Computed values

hexagonal WTaSe4 (P-6m2), neutral tantalum vacancy (V(Ta)), 24-atom cell
functional: r2SCAN+rVV10
average DOS within approximately ±0.4 eV of the Fermi level: 0.255 states/eV per atom

monoclinic IrTiBr6 (C2), freestanding sheet, 1 layer
functional: PBE+D3(BJ)
E_vac − E_VBM: 4.8 eV